Simulation summary

MACE-MPA-0 (machine-learned potential) run on Mo3N4Ti (R-3m, No. 166) finished: energy of formation = -0.6 eV per atom
DFT (r2SCAN) run on CdTe5 (Pmna, No. 53) (remark: doubtful: it includes the strain energy of another functional's geometry) finished: energy of formation = 0.1 eV per atom
SevenNet-0 (machine-learned potential) run on Ag3HBr2 (P-3m1) finished: energy of formation = -0.1 eV per atom
DFT (PBE) run on C2HfTa (P2/m, No. 10), P2/m order finished: energy of formation = -0.9 eV per atom
DFT (LDA) run on ordered Al0.75Ga0.25N (P3m1, No. 156) (remark: doubtful: it includes the strain energy of another functional's geometry) finished: energy of formation = -1.7 eV per atom
DFT (PBE) run on C3Si (P-4m2, No. 115) finished: energy of formation = 0.4 eV per atom
DFT (LDA) run on CoMo2 (Fm-3m, No. 225) finished: energy of formation = 0.6 eV per atom
DFT (PBE) run on Sn3Ge4Se7 (C2/m) finished: energy of formation = -0.3 eV per atom
DFT (LDA) run on B5GaN4P2 (Amm2, No. 38) (remark: doubtful: it includes the strain energy of another functional's geometry) finished: energy of formation = -0.5 eV per atom
WC run on rock-salt lanthanum monoselenide (Fm-3m, No. 225) finished: energy of formation = -2.0 eV per atom [experimental value: formation enthalpy -398.5 kJ/mol (298.15 K, derived from measured atomisation enthalpy, Knudsen effusion mass spectrometry)]
PBE+D3(BJ) run on ordered HfSe1.5Te0.5 (P-3m1, No. 164), P3m1 order with 12% unlike pairs finished: energy of formation = -1.2 eV per atom
SevenNet-l3i5+D3(BJ) (machine-learned potential) run on AgBiO2 (C2/m) finished: energy of formation = -0.8 eV per atom